First-principles data

r2SCAN meta-GGA gives a Zn atom (bonded to 5 O; to 4 O without the defect; 3.23 Å from the defect) at an O vacancy (charge 0; the missing O was bonded to 1 In, 1 Ga and 1 Zn; nearest metals Zn at 2.2 Å, In at 2.2 Å, Ga at 2.6 Å, Zn at 3.2 Å and Zn at 3.3 Å) in amorphous InGaZnO4 of low density (5.53 g/cm³) (remark: such values missed their lab check; a learned potential made the glass; it may ionize in a larger cell; the sign means little, as η is near 1) a ⁶⁷Zn quadrupolar coupling constant C_Q of 21.8 MHz and an EFG asymmetry parameter η of 0.93.